compound & space group & system & theory & remark & result & experimental value \\
\hline
BaSi$_{7}$P$_{10}$ & #1 & vacancy on the P sublattice (VP), 1a (0.54, 0.17, 0.91), allowed μ$_{i}$ giving the lowest defect ΔH$_{f}$ & r2SCAN with HSE06 band edges & - & formation energy (E$_{F}$ = E$_{g}$/2) 1.20 eV & - \\
zincblende AlAs & - & $\mathrm{P_{i}}$ migration, singly negative & CCSD(T) embedded in RPA+ & - & migration energy for three-dimensional diffusion 1.02 eV & - \\
57R-SiC(01$\bar{1}$2) & #160 & terminated by SiC (out of Si$_{4}$C$_{4}$), with half a layer of Si$_{4}$C$_{4}$, Si$_{3}$C$_{3}$ (out of Si$_{4}$C$_{4}$), Si$_{2}$C$_{2}$ (out of Si$_{3}$C$_{3}$) and Si$_{4}$C$_{4}$ beneath, from the bulk band edges & r2SCAN & - & ionisation energy 5.81 eV & SiC (phase not stated): ionisation energy = 6.46 eV (p-type; sum of electron affinity and band gap) \\
γ-Sr$_{2}$GeSe$_{4}$ & - & substitutional Li on the Sr site (LiSr), Wyck. 4b, frac. coords. 0.25 0.19 0.45 & r2SCAN+rVV10 with HSE06 band edges & further charges may be stable & E(0/-) - E$_{VBM}$ 0.63 eV; E$_{CBM}$ - E(0/-) 2.07 eV & - \\
chalcopyrite InCuTe$_{2}$ & - & Te-on-In antisite defect (TeIn), at the chemical potential limit most favorable to the defect & r2SCAN+rVV10 with HSE06 band edges & - & formation energy (E$_{F}$ = E$_{g}$/2) 1.27 eV & - \\
cubic Y$_{2}$O$_{3}$ & - & substitutional Sb on the Y site (SbY), 8a site at (0, 0, 0) & r2SCAN with HSE06 band edges & - & E(2+/0) - E$_{VBM}$ 3.17 eV; E$_{CBM}$ - E(2+/0) 2.48 eV; E(0/2-) - E$_{VBM}$ 4.59 eV; E$_{CBM}$ - E(0/2-) 1.07 eV & - \\
Ta$_{2}$B$_{0.5}$Co$_{0.5}$ & #140 & random solid solution & r2SCAN & - & cell volume per atom 14.5 Å3/atom & - \\
In$_{4}$IrNiBa$_{2}$(001) & #38 & terminated by half a layer of Ba, with 2 In beneath and, on the other side, terminated by half a layer of Ba, with Ba and 2 In beneath & r2SCAN & - & surface energy γ̄ (mean of top and bottom surfaces) 0.70 J/m^2; average of the principal surface stresses (mean of both faces, tension positive) 0.6 N/m & - \\
Sr2Bi2Ti2OF2 & I4/mmm & neutral O vacancy, O-rich & r2SCAN & - & unrelaxed E$_{form}$ 6.23 eV; change in total magnetization 0.1 μB & - \\
Sr$_{2}$NF & #227 & substitutional Li on the Sr site (LiSr) & r2SCAN with HSE06 band edges & further charges may be stable & number of unpaired electrons (q = 0) 1; number of unpaired electrons (q = -1) 0.00 & - \\
pyroxmangite (MnSiO$_{3}$) & #2 & (01$\bar{1}$) face, terminated by O (out of MnSiO$_{4}$), with Mn, O, MnSiO$_{3}$ (out of MnSiO$_{4}$), O, MnSi, MnO$_{2}$, 2 O, MnSi$_{2}$O$_{2}$, O, MnO$_{3}$ and MnSi$_{2}$ beneath, from the bulk band edges & r2SCAN+U & - & CBM depth below vacuum 2.98 eV & - \\
IrBaSbO$_{6}$(10$\bar{1}$1) & #149 & terminated by 2 O, with Sb beneath, from the bulk band edges & r2SCAN & - & ionisation energy 5.61 eV & - \\